Formula  Case  Method  Remark  Result
SiF3-NHSi(NH2)3 + H3PO4 reaction in water (Si–N bond breaking, silicon nitride cluster model)  etchant conc. 1 M, 3 added explicit waters, 2nd alternate to the lowest path located, associative type  LC-ωPBE-D3(BJ)/SMD//B3LYP-D4  this method missed its lab check; ωB97M-V's Si-N barriers are far below those from measured etch rates  Gibbs free energy barrier at 25 °C (largest rise from the reactants or any preceding minimum) 39.4 kJ/mol
combined attack of H3PO4 and H3O⁺ on a Si(OH)2F-OSiH3 cluster representing SiO2 with Si–O bond rupture in aqueous medium  associative mechanism, 3 additional explicit waters, preformed etchant complex at 1 mol/L  r2SCAN-D4/SMD//B3LYP-D4  this method missed its lab check  Gibbs free energy barrier at 25 °C (largest rise from the reactants or any preceding minimum) 66.4 kJ/mol; decadic logarithm of the Eyring–Polanyi rate per bond in s⁻¹ at 25 °C with the pre-formed etchant complex at 1 mol dm⁻³ 1.2
reaction Si(C2H5)(CH3)2-OSiH3 + OH⁻ (aqueous Si–O cleavage, cluster model for silylated oxides or low-k films)  3 additional explicit water molecules, 1 M etchant, associative mechanism  r2SCAN-D4/SMD//B3LYP-D4  this method missed its lab check  Gibbs free energy barrier at 25 °C (largest rise from the reactants or any preceding minimum) 72.2 kJ/mol; decadic logarithm of the Eyring–Polanyi rate per bond in s⁻¹ at 25 °C with etchant at 1 mol dm⁻³ 0.1
aqueous oxidation of the Si-Si bond of SiF3-SiH2BH3⁻ (a cluster model of boron-doped silicon) by HO2⁻  3 additional explicit water molecules, 1 M etchant, stepwise oxidation  ωB97M-V/C-PCM//B3LYP-D4  this method missed its lab check; continuum solvation is poor at so high a charge  Gibbs free energy barrier at 25 °C (largest rise from the reactants or any preceding minimum) 38.6 kJ/mol; decadic logarithm of the Eyring–Polanyi rate per bond in s⁻¹ at 25 °C with etchant at 1 mol dm⁻³ 6.0
Si–Br bond-breaking reaction of Si(SiH3)3–Br, a cluster model for Si following halogen-based etching, with OH⁻(aq)  no further explicit solvent waters, etchant at 1 M, direct pathway, no adduct  LC-ωPBE-D3(BJ)/SMD//B3LYP-D4  this method missed its lab check; rough, as its top isn't a saddle; with so few waters the barrier may be far off  Gibbs free energy barrier at 25 °C (largest rise from the reactants or any preceding minimum) 23.1 kJ/mol; decadic logarithm of the Eyring–Polanyi rate per bond in s⁻¹ at 25 °C with etchant at 1 mol dm⁻³ 8.7
aqueous reaction Si(NH2)(OH)2-N(SiH3)2 + H2F3⁻ (Si–N scission, SiN_x cluster model)  3 additional explicit water molecules, 1 M etchant, associative mechanism  LC-ωPBE-D3(BJ)/SMD//B3LYP-D4  this method missed its lab check; probably overstates the barrier, as another protonated group would leave first; ωB97M-V's Si-N barriers are far below those from measured etch rates  effective activation Gibbs energy at 25 °C (maximum rise above the lowest preceding minimum, reactants and off-path minima included) 31.6 kJ/mol; decadic logarithm of the Eyring–Polanyi rate per bond in s⁻¹ at 25 °C with etchant at 1 mol dm⁻³ 7.3
aqueous cleavage of the Ge-Ge bond of GeH3-GeH3 (a cluster model of germanium) by water (helped by H3PO4)  adduct-free direct alternative to the lowest reaction path identified, at 1 M etchant with 3 more explicit waters  ωB97M-V/SMD//B3LYP-D4  this method missed its lab check; ωB97M-V's barriers for Ge and SiGe are far above those from measured etch rates  Gibbs free energy barrier at 25 °C (largest rise from the reactants or any preceding minimum) 183.7 kJ/mol
H2O2/HCl oxidation of the Si-Si bond in SiH(OSiH3)2-SiH3, a cluster model of the native oxide on silicon, in water  3 extra explicit H2O, preassociated etchant at 1 mol/L, concerted oxidation  r2SCAN-D4/SMD//B3LYP-D4  this method missed its lab check  Gibbs free energy barrier at 25 °C (largest rise from the reactants or any preceding minimum) 78.3 kJ/mol; decadic logarithm of the Eyring–Polanyi rate per bond in s⁻¹ at 25 °C with the pre-formed etchant complex at 1 mol dm⁻³ -0.9
cleavage by F⁻ with NH4⁺ of the Si–N bond of Si(OSiH3)2(NH2)–NHSiH3, a silicon oxynitride cluster, in aqueous medium  associative mechanism, 3 additional explicit waters, preformed etchant complex at 1 mol/L  ωB97M-V/C-PCM//B3LYP-D4  this method missed its lab check; ωB97M-V's Si-N barriers are far below those from measured etch rates  Gibbs free energy barrier at 25 °C (largest rise from the reactants or any preceding minimum) 40.6 kJ/mol; decadic logarithm of the Eyring–Polanyi rate per bond in s⁻¹ at 25 °C with the pre-formed etchant complex at 1 mol dm⁻³ 5.7
aqueous cleavage of the Si-Si bond of SiF-Si at a corner of a ten-atom cage cut from silicon and capped with H, as on a (111) face (a cluster model of silicon) by water (helped by H3PO4)  plus 3 explicit H2O, etchant conc. 1 M, proceeding associatively on a path other than the lowest found  ωB97M-V/C-PCM//B3LYP-D4  this method missed its lab check; rough, as a constrained structure stands in for a saddle  Gibbs free energy barrier at 25 °C (largest rise from the reactants or any preceding minimum) 113.5 kJ/mol
the aqueous oxidation of the Si-H bond of Si-H on the dimer of a nine-atom cage cut from Si(100) and capped with H (a cluster model of silicon) by H2O2 with NH3  3 further explicit waters, etchant at 1 mol/L, its parts already together, multistep oxidation  PBE0-D3(BJ)/SMD//B3LYP-D4  this method missed its lab check  Gibbs free energy barrier at 25 °C (largest rise from the reactants or any preceding minimum) 97.5 kJ/mol; decadic logarithm of the Eyring–Polanyi rate per bond in s⁻¹ at 25 °C with the pre-formed etchant complex at 1 mol dm⁻³ -4.3
cleavage of the Si–O bond by H3PO4 in water for the SiF3-OSiF3 cluster model of SiO2  plus 3 explicit H2O, etchant conc. 1 M, proceeding associatively on a path other than the lowest found  r2SCAN-D4/SMD//B3LYP-D4  this method missed its lab check  Gibbs free energy barrier at 25 °C (largest rise from the reactants or any preceding minimum) 42.7 kJ/mol
aqueous cleavage of the B-O bond of [BF3-OSiH3]⁻ (a cluster model of borosilicate glass) by water (helped by H3PO4)  3 additional explicit solvent waters, etchant standard state 1 mol/L, alternative (non-minimum) pathway, dissociative  r2SCAN-D4/SMD//B3LYP-D4  this method missed its lab check; rough, as a constrained structure stands in for a saddle  Gibbs free energy barrier at 25 °C (largest rise from the reactants or any preceding minimum) 126.0 kJ/mol
hydrolytic Si–O scission aided by NH3(aq) in the Si(OSiH3)(CH3)2-OSiH3 cluster representing a low-k SiCOH dielectric  3 additional explicit water molecules, 1 M etchant, associative mechanism  PBE0-D3(BJ)/SMD//B3LYP-D4  this method missed its lab check  Gibbs free energy barrier at 25 °C (largest rise from the reactants or any preceding minimum) 86.8 kJ/mol; decadic logarithm of the Eyring–Polanyi rate per bond in s⁻¹ at 25 °C with etchant at 1 mol dm⁻³ -2.4
aqueous H2O attack on the Si-O bond of the SiH(CH3)2-OSiH3 cluster (silylated oxide or low-k film model)  3 additional explicit water molecules, pure water, direct pathway without an adduct  LC-ωPBE-D3(BJ)/SMD//B3LYP-D4  this method missed its lab check  Gibbs free energy barrier at 25 °C (largest rise from the reactants or any preceding minimum) 118.5 kJ/mol; log₁₀(k_TST/s⁻¹) per bond (pure H₂O, 25 °C) -8.0
aqueous reaction between the NH2O⁻ anion and SiF3-H that breaks the Si–H bond  3 additional explicit water molecules, 1 M etchant, associative mechanism  PBE0-D3(BJ)/SMD//B3LYP-D4  this method missed its lab check  effective activation Gibbs energy at 25 °C (maximum rise above the lowest preceding minimum, reactants and off-path minima included) 45.4 kJ/mol; decadic logarithm of the Eyring–Polanyi rate per bond in s⁻¹ at 25 °C with etchant at 1 mol dm⁻³ 4.8